First-principles data

Q: What does r²SCAN give for KHgF3 [Pm-3m]?
A: The Poisson's ratio ν_H in the Hill approximation is 0.395, the speed of sound (longitudinal, polycrystalline) is 3.830 km/s, the speed of sound (shear waves, polycrystal) is 1.596 km/s and the θ_D from elastic constants is 203.5 K.

Task: estimate the rVV10 result for Nb4WSe10 [R3m] ((0001) biaxial strain, ε_∥ = +3%, ε_⊥ = 0).
Answer: electronic density of states near the Fermi level (within about 0.4 eV) 0.651 states/eV per atom, E_strained − E_unstrained 21.97 meV per atom and mean in-plane stress σ_∥ (positive = tensile) 4.959 GPa

Task: estimate the PBEsol result for CoNi3PbGe [P3m1].
Answer: net spin moment 0.06 μB per atom

Task: estimate the BEEF-vdW result for ScPdLiAl [I-4m2].
Answer: V/N 16.3 Å³ per atom

Task: estimate the WC result for NiAgPd2Au2 [P3m1].
Answer: electronic density of states near the Fermi level (within about 0.2 eV) 1.001 states/eV per atom and largest atomic spin magnetic moment 0.358 μB

Q: What does TASK give for LaTa2Ge2 [I4/mmm] (-1.5% biaxial strain in the (100) plane)?
A: The electronic density of states near the Fermi level (within about 0.2 eV) is 0.256 states/eV per atom.

Q: What does vdW-DF-cx give for LiLuTe2 [R-3m] (remark: doubtful: it includes the strain energy of another functional's geometry)?
A: The formation energy from the elements is -1.28 eV atom⁻¹.

Q: What does LDA give for chalcopyrite CuGaS2 [I-42d] (+0.75% uniaxial strain along [100])?
A: The harmonic average of the effective mass of holes over crystal directions is 0.390 m_0.
As measured, unstrained CuGaS2 (chalcopyrite, I-42d) has a hole mass of 0.69 m_e.

Task: estimate the WC result for Ti2TaMoC3 [P1] (remark: doubtful: it includes the strain energy of another functional's geometry).
Answer: energy relative to the P-1 ordering with 80% unlike pairs -4.730 meV per atom

Task: estimate the WC result for Cd2SnZn2Te5 [Cc] (remark: doubtful: it includes the strain energy of another functional's geometry).
Answer: energy difference ΔE with respect to the Imm2 ordered configuration -9.632 meV per atom

Task: estimate the r²SCAN result for Nb4Al [Fmmm] (under uniaxial strain of +1.5% in the [001] direction, other dimensions fixed).
Answer: electronic density of states near the Fermi level (within about 0.2 eV) 0.920 states/eV per atom, E_strained − E_unstrained 2.382 meV per atom and axial stress under uniaxial loading (tensile positive) 3.638 GPa

Task: estimate the PBEsol result for FeSnPb [Ima2].
Answer: electronic density of states near the Fermi level (within about 0.2 eV) 0.709 states/eV per atom, degree of spin polarisation around E_F -29.36 % and largest atomic spin magnetic moment 2.032 μB